Simulation summary

compound & case & method & remark & ⟨ICOHP⟩ of H–Rh bonds, added H bound to 2 Rh [eV] & mean BO(H–Rh) by ICOBI, added H bonded to 2 Rh \\
\hline
rhodium (100) surface, bare before adsorption, with 27.9 × 10¹⁴ H atoms/cm² adsorbed & simulation cell with a 1.15 nm² cross-section parallel to the surface & r2SCAN+rVV10 & from a provisional projection; its electronic state is in doubt; r2SCAN+rVV10's magnetism here may be an artefact & -2.07 & 0.32 \\